{"compound": "m-HfO2(010) between two Mo(110) contacts (5.6 extra O/nm²)", "system": "Hf atom (bonded to 6 O at 2.05 to 2.26 Å and 1 N at 2.09 Å; bonded to the added N; 3.2 Å into the monoclinic HfO2(010) from the electrode's outer plane) at N on O's site (1.7 Å into the monoclinic HfO2(010) from the electrode's outer plane) in a stack", "method": "LAK ΔSCF on r2SCAN geometries", "remark": "atoms' shifts narrowly missed their lab check; one small model of the interface; the oxide's binding energies are probably too high", "Fermi-referenced Hf 4f binding energy of the solid minus the vacuum-referenced value for HfF4 gas [eV]": -9.04}